- ScInGaCrO6 [R3]: GGA-PBEsol volume 10.8 Å³/atom
- MgRh<sub>2</sub>S<sub>4</sub> [Fd-3m]: r2SCAN meta-GGA incompressibility 108 GPa
- Bi2Ta2O7 [Fd-3m]: r2SCAN meta-GGA formation energy -2.16 eV atom⁻¹
- ZrTeS<sub>2</sub> [Pm]: r2SCAN+D3(BJ) electronic density of states near the Fermi level (within about 0.2 eV) 0.038 states/eV per atom
- HfSeH<sub>2</sub> [R3m]: r2SCAN meta-GGA single-crystal elastic constant C33 240.2 GPa, single-crystal elastic constant C44 58.09 GPa, Poisson's ratio ν<sub>H</sub> in the Hill approximation 0.227, v<sub>L</sub> (polycrystal) 4.883 km/s, polycrystalline transverse sound velocity 2.901 km/s, Debye temperature from elastic constants 418.2 K
- Ba<sub>3</sub>VN<sub>3</sub> [Cmcm]: evGW0@r2SCAN calculated bandgap 0.28 eV
- 15R-ZnS [R3m]: r2SCAN meta-GGA conduction-band effective mass 0.20 m_0 [measured: ZnS (phase not stated): electron mass = 0.28 m_e (at Γ)]
- Ba<sub>3</sub>NiO<sub>4</sub> [R-3c], +1% biaxial strain in the (0001) plane, other dimensions held: HSE06 hybrid DFT calculated bandgap 3.46 eV
- ordered In<sub>1.5</sub>Ga<sub>0.5</sub>PBi [Amm2]: r2SCAN meta-GGA crystallographic density D<sub>x</sub> 6.162 g/cc, average distance from each atom to its closest neighbor 2.605 Å, unit-cell parameter a 4.351 Å, unit cell dimension b 8.800 Å, unit cell dimension c 12.59 Å, Bi-site bond length averaged over the 4 nearest neighbours 2.817 Å
- C<sub>5</sub>F<sub>2</sub>BrI<sub>2</sub>N [P2<sub>1</sub>/c]: rVV10 conduction-band effective mass 1.78 m_0
- Mn<sub>3</sub>Ni<sub>5</sub> [Cmmm], -2% uniaxial strain along [010]: PBEsol+DMFT long-time d-shell moment in the paramagnet (maximum over sites) 3.401 μB, largest instantaneous d-electron local moment 3.587 μB
- CoNi5 [Amm2]: PET-OMat-S (machine-learned potential) lowest zone-centre optic mode frequency (negative when imaginary) 117.7 cm^-1